Simulation summary

scalar-relativistic r2SCAN predicts that an isolated pair of neutral As and Cd atoms (lowest electronic state found, positive if the Cd end is positive) has an electric dipole moment at an internuclear distance of 2.2 Å of 3.59 D, an electric dipole moment at an internuclear distance of 2.4 Å of 0.36 D and an electric dipole moment at an internuclear distance of 2.6 Å of 0.62 D.